First-principles data

According to DFT-HSE06, rhombohedral AuSiAs (R3m, rhombohedral) has a calculated E_gap of 1.37 eV. At the HISS level, cubic ScZr3N4 (Pm-3m, cubic) shows a calculated E_gap of 0.00 eV. According to vdW-DF-cx, monoclinic Cu2Te2S (C2/m, monoclinic) (under biaxial strain of -1.5% in the (001) plane) has a calculated E_gap of 0.00 eV. According to DFT-HSE06, tetragonal TiNbGe (I4/mmm, tetragonal) (in the TiVGe lattice) has a calculated E_gap of 0.00 eV. At the DFT-HSE06 level, Cd4SSeTe2 (P3m1) shows a calculated E_gap of 0.99 eV. At the DFT-PBEsol level, MgCdZnO3 (P3m1) (at 15 GPa) shows a calculated E_gap of 0.57 eV. According to DFT-HSE06, cubic In3GaBi4 (P-43m, cubic) has a calculated E_gap of 0.00 eV. At the PBEsol+D3 level, KIn3F4 (Pm) shows a calculated E_gap of 1.10 eV.